Computed values

compound & space group & system & method & remark & (2+/3+) charge transition level above the VBM [eV] & (2+/3+) charge transition level below the CBM [eV] & (+/2+) charge transition level above the VBM [eV] & (+/2+) charge transition level below the CBM [eV] & (0/+) charge transition level above the VBM [eV] & (0/+) charge transition level below the CBM [eV] \\
\hline
orthorhombic yttrium oxytungstate (Y$_{2}$WO$_{6}$) & No. 19 & point defect N$_{O}$, on the 4a site, fractional coordinates 0.18, 0.64, 0.82 & r2SCAN with HSE06 band edges & further charges may be stable & 1.24 & 3.75 & 1.73 & 3.25 & 1.93 & 3.06 \\